Simulation summary

Within HSE06, C on B's site beside P on N's site in free-standing monolayer h-BN (remark: depends on the cell's size; not checked against measurements) is found to have a binding energy of the complex (> 0 is attractive) for neutral defects of 1.05 eV.

Within rev-vdW-DF2, Sc(C2H4)I2(a) → ScI2(a) + C2H4(a), Al3Sc(111), Al/Sc termination is found to have a length of the breaking Sc-C bond in the transition state of 3.50 Å, an imaginary frequency of the transition state (magnitude, rigid slab) of 29 1/cm, a q_Bader(ads) at the TS of -0.13 e and an E_ZPE(TS) − E_ZPE(IS) of 0.01 eV.